Calculated properties

At the DFT-r2SCAN level, the Σ3(552)/(112)[1-10] asymmetric tilt boundary of body-centered cubic niobium (remark: not checked against measurements) shows a work of separation (W<sub>sep</sub>) of 3.74 J m-2.
At the r²SCAN+rVV10 level, the reaction Al-N + HCl → Al-Cl + H-N of one molecule with one Al-N bond in amorphous AlN (at one 1.9 Å bond picked as typical, with the attacked Al bonded to 4 N, and the leaving N to 4 Al at angles of 112°, 116° and 121° to the bond) (remark: this method missed its lab check on reaction energies; a learned potential made the glass; other bonds change too; the search is unsure in glasses with a metal; the molecule falls apart with no barrier; the attacked bond doesn't fully break) shows a G(products) − G(reactants) at 25 °C with each gas at 1 bar of 3.18 eV, a G(products) − G(reactants) at 400 °C with each gas at 1 bar of 3.81 eV and a G(products) − G(reactants) at 900 °C with each gas at 1 bar of 4.63 eV.